Simulation summary

An O atom (neighbours Ga at 1.78 Å (which has 4 O), Zn at 1.92 Å (4 O), Zn at 1.94 Å (3 O); 2.42 Å from the defect) at an O vacancy holding two H (charge +1; as two H on metals; the missing O was bonded to 1 In and 3 Zn; nearest metals Zn at 1.8 Å, In at 2.0 Å, Zn at 2.1 Å, Zn at 3.0 Å and Zn at 3.1 Å) in low-density a-InGaZnO4 (ρ = 4.75 g/cm³) was studied in r²SCAN (remark: a learned potential made the glass; the structure isn't a minimum in HSE06; this form is never the stable one in HSE06), where its isotropic ¹⁷O hyperfine coupling equals -29.5 MHz, its principal ¹⁷O hyperfine value (smallest in size) equals -8.3 MHz, its principal ¹⁷O hyperfine value (middle in size) equals -8.4 MHz and its principal ¹⁷O hyperfine value (largest in size) equals -71.9 MHz.
Within r²SCAN, an O atom (neighbours Ga at 1.85 Å (which has 4 O), Zn at 1.96 Å (3 O), Zn at 2.09 Å (5 O), Zn at 2.13 Å (4 O); 3.35 Å from the defect) at an O vacancy (charge +1; the missing O was bonded to 4 Zn; nearest metals Zn at 1.8 Å, Zn at 1.9 Å, Zn at 2.0 Å, Zn at 2.4 Å and Zn at 3.1 Å) in amorphous oxide of Ga and Zn in the atomic ratio 1:5 (remark: not checked against measurements; a learned potential made the glass; this form is never the stable one in HSE06) is found to have an isotropic ¹⁷O hyperfine coupling of -42.4 MHz, a principal ¹⁷O hyperfine value (smallest in size) of -33.1 MHz, a principal ¹⁷O hyperfine value (middle in size) of -33.5 MHz and a principal ¹⁷O hyperfine value (largest in size) of -60.7 MHz.
An O atom (neighbours Ga at 1.83 Å (which has 4 O), Ga at 2.05 Å (6 O), Ga at 2.08 Å (4 O), Ga at 2.14 Å (5 O); 2.99 Å from the defect) at an O vacancy (charge +1; the missing O was bonded to 3 Ga; nearest metals Ga at 1.9 Å, Ga at 2.3 Å, Ga at 2.9 Å, Ga at 3.2 Å and Ga at 3.5 Å) in a-Ga2O3 was studied in r²SCAN (remark: not checked against measurements; a learned potential made the glass; this form is never the stable one in HSE06), where its isotropic ¹⁷O hyperfine coupling equals -60.4 MHz, its principal ¹⁷O hyperfine value (smallest in size) equals -51.6 MHz, its principal ¹⁷O hyperfine value (middle in size) equals -51.7 MHz and its principal ¹⁷O hyperfine value (largest in size) equals -77.8 MHz.
An O atom (neighbours Zn at 1.98 Å (which has 4 O), In at 2.17 Å (5 O), In at 2.19 Å (5 O), In at 2.47 Å (6 O); 2.48 Å from the defect) at interstitial H (charge 0; as H on metal; nearest metals Zn at 1.7 Å, In at 2.2 Å, In at 2.8 Å, In at 3.0 Å and Ga at 3.2 Å) in amorphous phase of In-Ga-Zn-O with 10:1:1 cation stoichiometry was studied in HSE06 on r2SCAN geometries (remark: a learned potential made the glass; the structure isn't a minimum in HSE06; this form is never the stable one in HSE06), where its isotropic ¹⁷O hyperfine coupling equals -24.8 MHz, its principal ¹⁷O hyperfine value (smallest in size) equals -4.8 MHz, its principal ¹⁷O hyperfine value (middle in size) equals -4.9 MHz and its principal ¹⁷O hyperfine value (largest in size) equals -64.5 MHz.
An O atom (neighbours Zn at 1.90 Å (which has 3 O), Zn at 1.97 Å (4 O), Zn at 1.98 Å (4 O), Zn at 2.25 Å (5 O); 2.46 Å from the defect) at interstitial H (charge 0; as H on metal; nearest metals Zn at 1.7 Å, In at 2.0 Å, Zn at 2.7 Å, In at 2.8 Å and Zn at 3.2 Å) in amorphous phase of In-Ga-Zn-O with 1:1:4 cation stoichiometry was studied in HSE06 on r2SCAN geometries (remark: a learned potential made the glass; the structure isn't a minimum in HSE06; this form is never the stable one in HSE06), where its isotropic ¹⁷O hyperfine coupling equals -16.1 MHz, its principal ¹⁷O hyperfine value (smallest in size) equals 13.2 MHz, its principal ¹⁷O hyperfine value (middle in size) equals 13.6 MHz and its principal ¹⁷O hyperfine value (largest in size) equals -75.0 MHz.
Within LAK on r2SCAN geometries, an O atom (neighbours Ga at 1.90 Å (which has 4 O), Ga at 1.91 Å (3 O), Ga at 1.94 Å (4 O); 2.68 Å from the defect) at an O vacancy holding one H (charge 0; as H on metal; the missing O was bonded to 2 Ga and 1 Zn; nearest metals Zn at 1.9 Å, Ga at 2.0 Å, Ga at 2.5 Å, Ga at 2.7 Å and Ga at 3.2 Å) in amorphous Ga-Zn oxide (Ga:Zn = 2:1) (remark: not checked against measurements; a learned potential made the glass; this form is never the stable one in HSE06) is found to have an isotropic ¹⁷O hyperfine coupling of -73.0 MHz, a principal ¹⁷O hyperfine value (smallest in size) of -59.0 MHz, a principal ¹⁷O hyperfine value (middle in size) of -59.0 MHz and a principal ¹⁷O hyperfine value (largest in size) of -100 MHz.
An O atom (neighbours Ga at 1.89 Å (which has 4 O), In at 2.08 Å (5 O), In at 2.21 Å (6 O); H at 1.86 Å; 1.86 Å from the defect) at interstitial H (charge 0; as H on metal; nearest metals In at 2.0 Å, In at 2.2 Å, Ga at 2.3 Å, In at 2.5 Å and In at 3.3 Å) in amorphous In-Ga-Zn oxide (In:Ga:Zn = 4:2:3) was studied in HSE06 on r2SCAN geometries (remark: a learned potential made the glass; this form is never the stable one in HSE06), where its isotropic ¹⁷O hyperfine coupling equals -69.0 MHz, its principal ¹⁷O hyperfine value (smallest in size) equals -34.0 MHz, its principal ¹⁷O hyperfine value (middle in size) equals -35.0 MHz and its principal ¹⁷O hyperfine value (largest in size) equals -138 MHz.
Within HSE06 on r2SCAN geometries, an O atom (neighbours Ga at 1.81 Å (which has 3 O), Ga at 1.84 Å (4 O); 2.44 Å from the defect) at interstitial H (charge 0; as H on metal; nearest metals Ga at 1.7 Å, Ga at 2.7 Å, In at 2.9 Å, Ga at 3.0 Å and Ga at 3.1 Å) in amorphous In-Ga-Zn oxide (In:Ga:Zn = 1:2:1) (remark: a learned potential made the glass; this form is never the stable one in HSE06) is found to have an isotropic ¹⁷O hyperfine coupling of -1.0 MHz, a principal ¹⁷O hyperfine value (smallest in size) of 42.0 MHz, a principal ¹⁷O hyperfine value (middle in size) of 43.0 MHz and a principal ¹⁷O hyperfine value (largest in size) of -88.0 MHz.
An O atom (neighbours Ga at 1.84 Å (which has 4 O), In at 2.12 Å (5 O), In at 2.30 Å (5 O); 2.86 Å from the defect) at an O vacancy (charge +1; the missing O was bonded to 2 In, 1 Ga and 1 Zn; nearest metals In at 1.7 Å, Ga at 1.8 Å, Zn at 2.6 Å, In at 2.6 Å and Ga at 3.7 Å) in amorphous phase of In-Ga-Zn-O with 1:3:2 cation stoichiometry was studied in HSE06 on r2SCAN geometries (remark: not checked against measurements; a learned potential made the glass; this form is never the stable one in HSE06), where its isotropic ¹⁷O hyperfine coupling equals -34.5 MHz, its principal ¹⁷O hyperfine value (smallest in size) equals -23.6 MHz, its principal ¹⁷O hyperfine value (middle in size) equals -23.8 MHz and its principal ¹⁷O hyperfine value (largest in size) equals -56.3 MHz.
Within r²SCAN, an O atom (neighbours Ga at 1.83 Å (which has 4 O), Ga at 1.87 Å (3 O), Zn at 2.04 Å (4 O); 3.02 Å from the defect) at an O vacancy (charge +1; the missing O was bonded to 3 Ga; nearest metals Ga at 1.9 Å, Ga at 2.3 Å, Zn at 2.8 Å, Ga at 3.0 Å and Zn at 3.4 Å) in amorphous oxide of Ga and Zn in the atomic ratio 1:1 (remark: not checked against measurements; a learned potential made the glass; this form is never the stable one in HSE06) is found to have an isotropic ¹⁷O hyperfine coupling of -83.0 MHz, a principal ¹⁷O hyperfine value (smallest in size) of -73.0 MHz, a principal ¹⁷O hyperfine value (middle in size) of -73.0 MHz and a principal ¹⁷O hyperfine value (largest in size) of -104 MHz.
Within HSE06 on r2SCAN geometries, an O atom (neighbours Ga at 1.83 Å (which has 5 O), Zn at 1.94 Å (4 O), Zn at 2.04 Å (5 O); 2.35 Å from the defect) at an O vacancy holding two H (charge +1; as two H on metals; the missing O was bonded to 3 Ga and 1 Zn; nearest metals Ga at 1.8 Å, Ga at 2.0 Å, Ga at 2.4 Å, Zn at 2.5 Å and Ga at 3.5 Å) in amorphous phase of In-Ga-Zn-O with 1:4:1 cation stoichiometry (remark: a learned potential made the glass; the structure isn't a minimum in HSE06; this form is never the stable one in HSE06) is found to have an isotropic ¹⁷O hyperfine coupling of -25.3 MHz, a principal ¹⁷O hyperfine value (smallest in size) of -14.2 MHz, a principal ¹⁷O hyperfine value (middle in size) of -14.3 MHz and a principal ¹⁷O hyperfine value (largest in size) of -47.6 MHz.
An O atom (neighbours Ga at 1.90 Å (which has 3 O), Ga at 1.96 Å (5 O), In at 2.13 Å (5 O); 2.66 Å from the defect) at an O vacancy holding two H (charge +1; as H2; the missing O was bonded to 1 In, 2 Ga and 1 Zn; nearest metals Ga at 2.1 Å, Ga at 2.3 Å, In at 2.4 Å, Zn at 2.8 Å and Ga at 3.4 Å) in amorphous phase of In-Ga-Zn-O with 2:3:1 cation stoichiometry was studied in HSE06 on r2SCAN geometries (remark: not checked against measurements; a learned potential made the glass; this form is never the stable one in HSE06), where its isotropic ¹⁷O hyperfine coupling equals -52.5 MHz, its principal ¹⁷O hyperfine value (smallest in size) equals -42.4 MHz, its principal ¹⁷O hyperfine value (middle in size) equals -42.8 MHz and its principal ¹⁷O hyperfine value (largest in size) equals -72.2 MHz.
An O atom (neighbours Ga at 1.81 Å (which has 4 O), In at 2.13 Å (5 O), In at 2.13 Å (6 O); 2.44 Å from the defect) at interstitial H (charge 0; as H on metal; nearest metals Ga at 2.2 Å, In at 2.8 Å, Ga at 2.8 Å, Ga at 3.0 Å and Ga at 3.1 Å) in amorphous oxide of In and Ga in the atomic ratio 1:5 was studied in HSE06 on r2SCAN geometries (remark: a learned potential made the glass; the structure isn't a minimum in HSE06; this form is never the stable one in HSE06), where its isotropic ¹⁷O hyperfine coupling equals -25.8 MHz, its principal ¹⁷O hyperfine value (smallest in size) equals -11.6 MHz, its principal ¹⁷O hyperfine value (middle in size) equals -12.0 MHz and its principal ¹⁷O hyperfine value (largest in size) equals -53.7 MHz.
An O atom (neighbours Ga at 1.84 Å (which has 4 O), Ga at 1.88 Å (4 O), Zn at 2.02 Å (5 O); H at 2.22 Å; 2.22 Å from the defect) at interstitial H (charge 0; as H on metal; nearest metals Zn at 1.7 Å, Zn at 2.3 Å, Ga at 2.9 Å, Ga at 3.2 Å and Ga at 3.3 Å) in amorphous phase of In-Ga-Zn-O with 3:2:1 cation stoichiometry was studied in r²SCAN (remark: a learned potential made the glass; the structure isn't a minimum in HSE06; this form is never the stable one in HSE06), where its isotropic ¹⁷O hyperfine coupling equals -43.8 MHz, its principal ¹⁷O hyperfine value (smallest in size) equals -25.8 MHz, its principal ¹⁷O hyperfine value (middle in size) equals -26.0 MHz and its principal ¹⁷O hyperfine value (largest in size) equals -79.8 MHz.
Within r²SCAN, an O atom (neighbours Zn at 1.99 Å (which has 4 O), Zn at 2.01 Å (4 O), Zn at 2.02 Å (3 O), In at 2.16 Å (6 O); 2.89 Å from the defect) at an O vacancy (charge +1; the missing O was bonded to 1 In and 2 Zn; nearest metals Zn at 1.7 Å, Zn at 1.9 Å, In at 2.4 Å, In at 3.4 Å and Zn at 3.6 Å) in amorphous oxide of In and Zn in the atomic ratio 1:1 (remark: not checked against measurements; a learned potential made the glass; it may ionize in a larger cell; this form is never the stable one in HSE06) is found to have an isotropic ¹⁷O hyperfine coupling of -29.6 MHz, a principal ¹⁷O hyperfine value (smallest in size) of -23.5 MHz, a principal ¹⁷O hyperfine value (middle in size) of -23.6 MHz and a principal ¹⁷O hyperfine value (largest in size) of -41.6 MHz.
Within r²SCAN, an O atom (neighbours In at 2.17 Å (which has 5 O), In at 2.22 Å (6 O), In at 2.27 Å (6 O), In at 2.28 Å (6 O); 4.55 Å from the defect) at an O vacancy holding one H (charge 0; as H on metal; the missing O was bonded to 1 In, 1 Ga and 1 Zn; nearest metals Zn at 2.0 Å, Ga at 2.2 Å, In at 2.2 Å, Ga at 3.0 Å and Zn at 3.5 Å) in amorphous phase of In-Ga-Zn-O with 2:1:1 cation stoichiometry (remark: not checked against measurements; a learned potential made the glass; the structure isn't a minimum in HSE06; it may ionize in a larger cell; this form is never the stable one in HSE06) is found to have an isotropic ¹⁷O hyperfine coupling of -29.6 MHz, a principal ¹⁷O hyperfine value (smallest in size) of -23.3 MHz, a principal ¹⁷O hyperfine value (middle in size) of -23.5 MHz and a principal ¹⁷O hyperfine value (largest in size) of -42.0 MHz.
Within HSE06 on r2SCAN geometries, an O atom (neighbours Zn at 1.97 Å (which has 4 O), Zn at 1.98 Å (4 O), Zn at 1.99 Å (5 O), Zn at 2.06 Å (4 O); 2.74 Å from the defect) at an O vacancy (charge +1; the missing O was bonded to 1 Ga and 2 Zn; nearest metals Zn at 1.4 Å, Ga at 1.8 Å, Zn at 3.0 Å, Zn at 3.3 Å and Ga at 3.4 Å) in amorphous Ga-Zn oxide (Ga:Zn = 1:2) (remark: not checked against measurements; a learned potential made the glass; this form is never the stable one in HSE06) is found to have an isotropic ¹⁷O hyperfine coupling of -38.4 MHz, a principal ¹⁷O hyperfine value (smallest in size) of -28.6 MHz, a principal ¹⁷O hyperfine value (middle in size) of -28.9 MHz and a principal ¹⁷O hyperfine value (largest in size) of -57.8 MHz.
An O atom (neighbours Ga at 1.87 Å (which has 4 O), In at 2.06 Å (5 O), In at 2.18 Å (4 O); 2.77 Å from the defect) at an O vacancy (charge +1; the missing O was bonded to 3 In and 1 Zn; nearest metals In at 2.0 Å, Zn at 2.0 Å, In at 2.4 Å, In at 2.8 Å and Zn at 3.7 Å) in amorphous phase of In-Ga-Zn-O with 1:1:2 cation stoichiometry was studied in HSE06 on r2SCAN geometries (remark: not checked against measurements; a learned potential made the glass; this form is never the stable one in HSE06), where its isotropic ¹⁷O hyperfine coupling equals -116 MHz, its principal ¹⁷O hyperfine value (smallest in size) equals -103 MHz, its principal ¹⁷O hyperfine value (middle in size) equals -103 MHz and its principal ¹⁷O hyperfine value (largest in size) equals -141 MHz.
Within LAK on r2SCAN geometries, an O atom (neighbours Ga at 1.85 Å (which has 3 O), Ga at 1.85 Å (4 O), Zn at 2.05 Å (4 O); 2.96 Å from the defect) at an O vacancy (charge +1; the missing O was bonded to 2 Ga and 2 Zn; nearest metals Ga at 1.8 Å, Zn at 1.9 Å, Ga at 2.4 Å, Zn at 2.4 Å and Ga at 3.5 Å) in amorphous In-Ga-Zn oxide (In:Ga:Zn = 1:3:6) (remark: not checked against measurements; a learned potential made the glass; this form is never the stable one in HSE06) is found to have an isotropic ¹⁷O hyperfine coupling of -56.3 MHz, a principal ¹⁷O hyperfine value (smallest in size) of -44.5 MHz, a principal ¹⁷O hyperfine value (middle in size) of -44.9 MHz and a principal ¹⁷O hyperfine value (largest in size) of -79.7 MHz.
Within LAK on r2SCAN geometries, an O atom (neighbours Zn at 1.84 Å (which has 3 O), Ga at 1.86 Å (3 O), Zn at 2.13 Å (4 O); 2.45 Å from the defect) at an O vacancy (charge +1; the missing O was bonded to 1 In, 1 Ga and 2 Zn; nearest metals Ga at 1.9 Å, Zn at 2.0 Å, Zn at 2.4 Å, In at 2.6 Å and In at 3.4 Å) in amorphous In-Ga-Zn oxide (In:Ga:Zn = 3:1:2) (remark: not checked against measurements; a learned potential made the glass; this form is never the stable one in HSE06) is found to have an isotropic ¹⁷O hyperfine coupling of -49.7 MHz, a principal ¹⁷O hyperfine value (smallest in size) of -37.3 MHz, a principal ¹⁷O hyperfine value (middle in size) of -37.8 MHz and a principal ¹⁷O hyperfine value (largest in size) of -74.0 MHz.
An O atom (neighbours Zn at 1.92 Å (which has 3 O), Zn at 1.93 Å (4 O), Zn at 2.01 Å (4 O), In at 2.13 Å (6 O); 2.42 Å from the defect) with the most spin in its sphere at interstitial H (charge 0; as H on metal; nearest metals Zn at 1.6 Å, Zn at 1.7 Å, Zn at 2.8 Å, In at 2.9 Å and Zn at 3.4 Å) in amorphous oxide of In and Zn in the atomic ratio 1:3 was studied in r²SCAN (remark: a learned potential made the glass; the structure isn't a minimum in HSE06; this form is never the stable one in HSE06), where its isotropic ¹⁷O hyperfine coupling equals -29.5 MHz, its principal ¹⁷O hyperfine value (smallest in size) equals -2.2 MHz, its principal ¹⁷O hyperfine value (middle in size) equals -2.5 MHz and its principal ¹⁷O hyperfine value (largest in size) equals -83.8 MHz.
An O atom (neighbours Ga at 1.80 Å (which has 4 O), In at 2.13 Å (5 O), In at 2.15 Å (5 O); 3.21 Å from the defect) at an O vacancy (charge +1; the missing O was bonded to 3 In and 1 Zn; nearest metals Zn at 1.8 Å, In at 2.1 Å, In at 2.2 Å, In at 2.8 Å and Zn at 3.0 Å) in amorphous In-Ga-Zn oxide (In:Ga:Zn = 5:1:3) was studied in r²SCAN (remark: not checked against measurements; a learned potential made the glass; it may ionize in a larger cell; this form is never the stable one in HSE06), where its isotropic ¹⁷O hyperfine coupling equals -62.1 MHz, its principal ¹⁷O hyperfine value (smallest in size) equals -56.7 MHz, its principal ¹⁷O hyperfine value (middle in size) equals -56.8 MHz and its principal ¹⁷O hyperfine value (largest in size) equals -72.9 MHz.